γ-TiCu(001) surface in No. 129, 5.8 Å thin film; DFT (PBEsol); surface energy per unit area: 2.89 J/m^2
AuAg(11-20) surface in No. 187, 5.9 Å thin film; DFT (PBE); surface energy per unit area: 0.90 J/m^2
Ti2Ga(10-10) surface in No. 194, 15.5 Å thin film; PET-OMat-S (machine-learned potential); surface energy per unit area: 1.98 J/m^2
PrFe2GaSb(100) surface in No. 107, 8.2 Å thin film; DFT-LDA (remark: doubtful); surface energy per unit area: 1.55 J/m^2
ordered Hf0.5Zr0.5Si(010) surface in No. 26, 10.5 Å thin film; r2SCAN meta-GGA (remark: doubtful: it includes the strain energy of another functional's geometry); surface energy per unit area: 2.39 J/m^2
Fe3CoPdNi(010) surface in No. 38, 7.3 Å thin film; AM05 (remark: doubtful: it includes the strain energy of another functional's geometry); surface energy per unit area: 2.74 J/m^2
MoN in P63/mmc, (11-20) surface, 4.2 Å film; DFT (PBE) (remark: doubtful: it includes the strain energy of another functional's geometry); surface energy per unit area: 2.37 J/m^2
rutile CrO2(100) surface in No. 136, 8.8 Å thin film; PET-OMat-S (machine-learned potential); surface energy per unit area: 1.21 J/m^2
face-centered cubic Ru(001) surface, 5.6 Å thin film; DFT-LDA; surface energy per unit area: 3.70 J/m^2
Ta2O5 in Cmmm, (010) surface, 6.6 Å film; BLYP; surface energy per unit area: 0.56 J/m^2
MnCo2Ge in Fm-3m, (110) surface, 6.0 Å film; DFT (PBEsol); surface energy per unit area: 2.20 J/m^2
BaSrZr2O6(100) surface in No. 121, 8.8 Å thin film; rigid-ion Morse (force field); surface energy per unit area: 1.95 J/m^2
Zr5CN4(110) surface in No. 139, 9.2 Å thin film; DFT (PBE); surface energy per unit area: 1.39 J/m^2
PtSn4(110) surface in No. 68, 11.2 Å thin film; DFT (PBEsol); surface energy per unit area: 0.76 J/m^2
Ta2Co(101) surface in No. 140, 3.9 Å thin film; DFT (PBE); surface energy per unit area: 2.74 J/m^2
TiNbO4(010) surface in No. 65, 13.5 Å thin film; MACE-MPA-0 (machine-learned potential); surface energy per unit area: 0.43 J/m^2
KO3Br(11-20) surface in No. 160, 9.1 Å thin film; PET-OMat-S (machine-learned potential); surface energy per unit area: 0.11 J/m^2
hexagonal close-packed Al(10-10) surface, 7.4 Å thin film; DFT (PBEsol); surface energy per unit area: 0.95 J/m^2; vs lab value: Al (Fm-3m): mean surface energy 0.98 J/m² (crystal-vapor)
Co2NiSi6(100) surface in No. 71, 3.8 Å thin film; DFT (PBE); surface energy per unit area: 1.52 J/m^2
SrCu2Sb2 in P4/nmm, (100) surface, 6.8 Å film; r2SCAN meta-GGA; surface energy per unit area: 0.64 J/m^2
WGeSi(100) surface in No. 107, 6.6 Å thin film; DFT (PBE); surface energy per unit area: 2.27 J/m^2
α-quartz GeO2 in P3221, (0001) surface, 9.4 Å film; PBE+D3(BJ) (remark: doubtful: it includes the strain energy of another functional's geometry); surface energy per unit area: 1.27 J/m^2
HfNF in F-43m, (110) surface, 5.4 Å film; PET-OMAD-S (machine-learned potential); surface energy per unit area: 1.26 J/m^2
TiZr2N3(10-10) surface in No. 164, 8.3 Å thin film; MACE-MPA-0 (machine-learned potential); surface energy per unit area: 2.43 J/m^2